First-principles data

Crystal & Symmetry & Case & Functional & Remark & Result \\
\hline
Bi$_2$Te$_2$BrCl & P3m1 & - & r2SCAN+rVV10 & - & average electron effective mass 0.23 m_e \\
Rh$_2$PtGe & Cmcm & - & r2SCAN & - & average Bader charge of Rh -0.11 e; average Bader charge of Pt -0.37 e; average Bader charge of Ge 0.60 e \\
Fe$_3$Ni & P4/mmm & - & r2SCAN & - & width of the hyperbolic frequency range 0.00 eV; absorptive part ε$_2$ of the interband dielectric function averaged from 800 to 2500 nm 23 \\
Na$_2$AgCaBr$_5$ & Cmc2$_1$ & - & r2SCAN+rVV10 & - & shortest Ag–Br bond length 2.64 Å; shortest Ca–Br bond length 2.85 Å; shortest Na–Br bond length 2.96 Å \\
SrMg$_2$Ge & P4/nmm & - & r2SCAN & - & real part of the dielectric constant at a wavelength of 633 nm 12; imaginary part of the dielectric constant at a wavelength of 633 nm 22 \\
Ag$_2$HfF$_8$ & P$\bar{3}$m1 & - & r2SCAN & elastically unstable & single-crystal elastic constant C11 70.5 GPa; single-crystal elastic constant C12 112 GPa; single-crystal elastic constant C13 36.9 GPa; single-crystal elastic constant C33 196 GPa; single-crystal elastic constant C44 12.1 GPa; single-crystal elastic constant C14 -0.4 GPa \\
Ag$_2$HfTe$_3$ & P2$_1$/m & - & r2SCAN+rVV10 & - & energy above the convex hull 60 meV/atom; cohesive energy 3.89 eV/atom; density ρ 7.57 g/cm³; SOC-corrected formation energy -0.467 eV/atom \\
Na$_2$LiI$_2$Br & Cmc2$_1$ & - & r2SCAN+rVV10 & - & theoretical direct gap E$_g$^dir 4.67 eV; theoretical E$_g$ (with SOC) 4.37 eV \\
HfZr$_2$Ni$_3$PdAs$_4$ & Pm & - & r2SCAN & - & DOS at the Fermi level (SOC included) 0.16 per eV per atom \\
Ca$_3$RhCu & Pmmn & - & r2SCAN & - & free-carrier plasma energy without interband screening 3.43 eV; lowest principal unscreened plasma frequency 2.93 eV; lowest plasmon energy ħω_pl 9.76 eV; negative of the ratio of the real to the imaginary part of the permittivity at 633 nm 0.23; α$_s$ (opaque sample) 43 %; visible light transmittance of a 10 nm film 36 % \\
La2RuRh3As4 & P-4m2 & - & r2SCAN & - & average volume per atom 19 Å³ per atom \\
Sr3Y2PuN6 & C2/m & - & r2SCAN & - & μ_Pu 2.47 μ_B \\
WPd$_7$Pt$_4$ & P$\bar{1}$ & - & r2SCAN & - & principal component of the electric field gradient at the tungsten site -12.5 ×10²¹ V/m²; EFG asymmetry (W) 0.78 \\
Sr$_3$Au$_2$Al$_7$ & R$\bar{3}$m & - & r2SCAN & - & Im ε$_{inter}$ at ħω = 3 eV 12; Im ε$_{inter}$ at ħω = 5 eV 4.3 \\
Cs$_3$Pu$_4$Br$_{12}$ & Immm & - & r2SCAN+rVV10 & - & shortest Pu–Br bond length 2.94 Å; shortest Cs–Br bond length 3.59 Å \\
C$_4$H$_{10}$CdN$_6$OS$_2$ & P2/c & - & r2SCAN+rVV10 & - & hole effective mass along b 0.84 m_e; effective hole mass along a direction tilted 2° from the c axis 18 m_e \\
Nb2PS10 & P21212 & - & r2SCAN+rVV10 & - & in-plane effective electron mass m*$_e$,∥ 2.3 m_e; DOS effective mass m$_d$* of the conduction band 2.1 m_e; conduction-band effective DOS at 300 K 7.8e+19 cm⁻³; energy offset of the second conduction band from the first 0.00 eV; effective mass of a hole (m*$_h$) 2.9 m_e; in-plane m$_h$* 2.0 m_e \\
NiSnAs & P2$_1$/c & - & r2SCAN & - & number of electrons in occupied 3d states per Ni atom 8.8; band center ε_3d − E$_F$ of occupied Ni states -2.49 eV; number of electrons in occupied 5s states per Sn atom 1.6; band center ε_5s − E$_F$ of occupied Sn states -7.09 eV; number of electrons in occupied 5p states per Sn atom 2.4; band center ε_5p − E$_F$ of occupied Sn states -3.49 eV \\
C$_9$H$_{16}$O$_5$Si$_2$ & C2/c & - & r2SCAN+rVV10 & - & average Bader charge of H 0.05 e; average Bader charge of Si 3.23 e; average Bader charge of C 0.01 e; average Bader charge of O -1.47 e \\
Zr2Pd2GaSb & I-42d & 121Sb Mössbauer spectrum & r2SCAN & - & Sb isomer shift δ (vs. InSb) 2.22 mm/s; quadrupolar coupling constant at the Sb nucleus -0.90 mm/s; principal component of the electric field gradient at the antimony site 2.05 ×10²¹ V/m²; EFG asymmetry (Sb) 0.00 \\
Ag4Ga2Al & P-1 & - & r2SCAN & - & number of electrons in occupied 3p states per Al atom 2.3; band center ε_3p − E$_F$ of occupied Al states -4.05 eV \\
V$_3$Fe$_4$Ga & R$\bar{3}$m & - & r2SCAN & - & E$_{form}$ -0.1 eV/atom \\
MgNi2SbO6 & R3 & - & r2SCAN+U & - & magnitude of the Sb quadrupole coupling constant 27.7 MHz; maximum antimony nuclear quadrupole resonance (NQR) frequency 8.30 MHz \\
V$_2$CrPd$_9$ & P4/mmm & - & r2SCAN & - & average Bader charge of V 1.28 e; average Bader charge of Cr 0.98 e; average Bader charge of Pd -0.39 e \\
CuSi$_3$P$_4$ & Fmm2 & - & r2SCAN & - & resistivity × MFP, worst axis 90.8 ×10⁻¹⁶ Ω m² \\
LaCu$_5$Ga$_7$ & Imm2 & - & r2SCAN & - & average Bader charge of La 1.36 e; average Bader charge of Cu -0.22 e; average Bader charge of Ga -0.04 e \\
CaB$_2$TeO$_6$ & R$\bar{3}$ & - & r2SCAN & - & number of electrons in occupied 2p states per O atom 5.0; centroid of the occupied O 2p PDOS (E$_{VBM}$ = 0) -3.93 eV \\
TlBe$_2$NpCl$_8$ & R$\bar{3}$ & - & r2SCAN+U & - & VBM offset between the two spin channels 0.91 eV; energy separation between the spin-up and spin-down conduction band minima 0.82 eV \\
Ba$_3$Sn$_4$Bi & I4/mcm & - & r2SCAN & - & absorptive part ε$_2$ of the interband dielectric function averaged from 800 to 2500 nm 23 \\
Hf$_4$Ir$_2$In$_5$ & P2/m & - & r2SCAN & - & free-carrier plasma energy without interband screening 3.64 eV; lowest principal unscreened plasma frequency 2.22 eV; lowest plasmon energy ħω_pl 13.93 eV; α$_s$ (opaque sample) 42 %; visible light transmittance of a 10 nm film 22 %; width of the hyperbolic frequency range 0.00 eV \\
Y$_2$Au$_2$GeSi & P$\bar{6}$m2 & - & r2SCAN & - & number of electrons in occupied 4d states per Y atom 2.0; band center ε_4d − E$_F$ of occupied Y states -2.93 eV; number of electrons in occupied 5d states per Au atom 9.5; band center ε_5d − E$_F$ of occupied Au states -5.67 eV; number of electrons in occupied 4s states per Ge atom 1.4; band center ε_4s − E$_F$ of occupied Ge states -9.23 eV \\
NbMo$_2$Si$_6$ & C222 & - & r2SCAN & - & reflectivity for light of wavelength 450 nm 51 %; reflectivity for light of wavelength 550 nm 53 %; reflectivity for light of wavelength 633 nm 52 %; reflectivity for light of wavelength 650 nm 52 % \\